Computed values

Crystal & Case & Theory & Remark & G(product complex) − G(separated reactants) at 25 °C [kJ mol⁻¹] \\
\hline
hydrolytic cleavage by H3O⁺(aq) of the Si–O bond in SiF3-OH & plus 3 explicit H2O, etchant conc. 1 M, proceeding associatively & ωB97M-V/SMD//B3LYP-D4 & this method missed its lab check; probably too high, as the hydronium must stay beside the bond & 32.2 \\
Si–Si bond cleavage in the silicon cluster model SiH3-SiH3 by HCl in water & 1 M pre-complexed etchant, +3 explicit H2O, direct reaction, no adduct formed & PBE0-D3(BJ)/SMD//B3LYP-D4 & this method missed its lab check; a structure keeps a stray imaginary mode & -18.9 \\
aqueous oxidation of the Si-H bond of Si(SiH3)(NH2)(OH)-H (a cluster model of silicon with nitrogen) by H2O2 & explicit solvation by 3 extra waters, 1 molar etchant, oxidation in more than one elementary step & r2SCAN-D4/SMD//B3LYP-D4 & this method missed its lab check & -435.4 \\
aqueous cleavage of the Si-O bond of Si(OPO(OH)2)(OSiH3)2-OSiH3 (a cluster model of SiO2) by water (helped by H3PO4) & plus 3 explicit H2O, etchant conc. 1 M, proceeding associatively & ωB97M-V/C-PCM//B3LYP-D4 & this method missed its lab check & 25.7 \\
the aqueous cleavage of the Si-Si bond of SiH3-SiH3 (a cluster model of silicon) by F⁻ with NH4⁺ & 3 further explicit waters, etchant at 1 mol/L, its parts already together, associative path & DLPNO-CCSD(T)/CBS//B3LYP-D4 plus ωB97M-V/SMD solvation & this method missed its lab check & -30.3 \\
the aqueous cleavage of the Si-O bond of Si(OSiH3)(OH)2-OSiH3 (a cluster model of SiO2) by water (helped by HF) & 3 further explicit waters, etchant at 1 mol/L, associative path & ωB97M-V/SMD//B3LYP-D4 & this method missed its lab check & 38.2 \\
F⁻ attack on an YF2(H2O)-OY(OH)2(H2O) cluster representing Y2O3 with Y–O bond rupture in aqueous medium & 3 additional explicit water molecules, 1 M etchant, pathway in which the metal first binds the incoming group & r2SCAN-D4/SMD//B3LYP-D4 & this method missed its lab check; includes the metal's uptake of water; the metal may hold too few waters; forms with a further bridge, which can be much lower, were left out & -60.0 \\
aqueous-phase Si–O bond scission by HF + H3O⁺ in the SiO2 model cluster Si(OH)2F-OSi(OH)3 & explicit solvation by 3 extra waters, 1 molar etchant in preassociated form, associative channel & ωB97M-V/C-PCM//B3LYP-D4 & this method missed its lab check & 20.2 \\
In-As bond breaking by H2SO4(aq) in InAs modeled as an In(OH)2(H2O)-AsH2 cluster & microsolvated by 3 additional H2O, c(preassociated etchant) = 1 mol/L, entering ligand first adds to the metal center & PBE0-D3(BJ)/SMD//B3LYP-D4 & this method missed its lab check; includes the metal's uptake of water; the metal may hold too few waters & -22.9 \\
aqueous Si(OSiH3)3-NHSiH3 + HF reaction (Si–N cleavage, silicon oxynitride cluster model) & plus 3 explicit H2O, etchant conc. 1 M, proceeding associatively & ωB97M-V/SMD//B3LYP-D4 & this method missed its lab check & -10.7 \\
In–O bond rupture by aqueous HCl attack on indium silicate modeled as the [In(OH)3–OSi(OH)3]⁻ cluster & microsolvated by 3 additional H2O, c(preassociated etchant) = 1 mol/L, entering ligand first adds to the metal center & r2SCAN-D4/SMD//B3LYP-D4 & this method missed its lab check; includes the metal's uptake of water; the metal may hold too few waters; forms with a further bridge, which can be much lower, were left out & -65.7 \\
Si-Si bond-breaking attack of OH⁻(aq) on the SiF3-Si(SiH3)3 cluster model of silicon & plus 3 explicit H2O, etchant conc. 1 M, proceeding associatively & LC-ωPBE-D3(BJ)/SMD//B3LYP-D4 & this method missed its lab check & -156.0 \\
Si–N bond cleavage by aqueous HF2⁻ in the silicon nitride cluster model Si(NH2)(OH)2-NHSiH3 & plus 3 explicit H2O, etchant conc. 1 M, proceeding associatively & PBE0-D3(BJ)/SMD//B3LYP-D4 & this method missed its lab check & -41.1 \\
the aqueous cleavage of the Sn-O bond of Sn(CH3)(OH)2-OSn(OH)2CH3 (a cluster model of a tin-oxo resist) by NH3 & 3 further explicit waters, etchant at 1 mol/L, a path on which the metal first binds the new group & ωB97M-V/C-PCM//B3LYP-D4 & this method missed its lab check; includes the metal's uptake of water; the metal may hold too few waters; forms with a further bridge, which can be much lower, were left out & -15.0 \\
the aqueous cleavage of the In-O bond of In(OH)2(H2O)-OSi(OH)3 (a cluster model of a silicate of In) by F⁻ & 3 further explicit waters, etchant at 1 mol/L, a path on which the metal first binds the new group & ωB97M-V/C-PCM//B3LYP-D4 & this method missed its lab check; includes the metal's uptake of water; the metal may hold too few waters; forms with a further bridge, which can be much lower, were left out & -36.6 \\
aqueous cleavage of the Ge-O bond of Ge(GeH3)3-OH (a cluster model of germanium) by HF2⁻ & plus 3 explicit H2O, etchant conc. 1 M, proceeding associatively & r2SCAN-D4/SMD//B3LYP-D4 & this method missed its lab check & 9.1 \\
Si-N bond breaking by H2O (aqueous, Si3N4 cluster model Si(NHSiH3)2F-NHSiH3) & neat H₂O, associative path, 3 added explicit H₂O & PBE0-D3(BJ)/SMD//B3LYP-D4 & this method missed its lab check & -18.7 \\
splitting of the silicon–hydrogen bond of Si(SiH3)(OH)2–H (a cluster mimicking silicon) by the F⁻ anion in water & plus 3 explicit H2O, etchant conc. 1 M, proceeding associatively & PBE0-D3(BJ)/SMD//B3LYP-D4 & this method missed its lab check & -60.3 \\
aqueous Si(OSiH3)2(NH2)-NHSiH3 + H3PO4 reaction (Si–N cleavage, silicon oxynitride cluster model) & plus 3 explicit H2O, etchant conc. 1 M, proceeding associatively & PBE0-D3(BJ)/SMD//B3LYP-D4 & this method missed its lab check & -35.8 \\
aqueous-phase hydrolysis of the B-O linkage by H3O⁺ in the B(OH)2-OB(OH)2 cluster representing B2O3 & plus 3 explicit H2O, etchant conc. 1 M, proceeding associatively & ωB97M-V/SMD//B3LYP-D4 & this method missed its lab check; probably too high, as the hydronium must stay beside the bond & 28.5 \\
aqueous-phase hydrolysis of the Si-N linkage by H3O⁺ in the Si(NH2)3-NHCH3 cluster representing SiCN & plus 3 explicit H2O, etchant conc. 1 M, proceeding associatively & ωB97M-V/C-PCM//B3LYP-D4 & this method missed its lab check & -131.9 \\
aqueous cleavage of the Si-O bond of Si(OH)2-O in the ring Si(OH)2O(SiH2O)4 (a cluster model of SiO2) by acid hydrolysis with H3O⁺ & plus 3 explicit H2O, etchant conc. 1 M, proceeding associatively & ωB97M-V/SMD//B3LYP-D4 & this method missed its lab check; probably too high, as the hydronium must stay beside the bond & 52.2 \\
Si–F bond cleavage in SiF3-F by H3PO4 in aqueous solution & plus 3 explicit H2O, etchant conc. 1 M, proceeding associatively & ωB97M-V/SMD//B3LYP-D4 & this method missed its lab check & 17.4 \\
hydrolytic cleavage by H3O⁺(aq) of the P–O bond in PH(O)(OCH2CH3)-OCH2CH3 & plus 3 explicit H2O, etchant conc. 1 M, proceeding associatively & PBE0-D3(BJ)/SMD//B3LYP-D4 & this method missed its lab check; a structure keeps a stray imaginary mode; probably too high, as the hydronium must stay beside the bond & 8.1 \\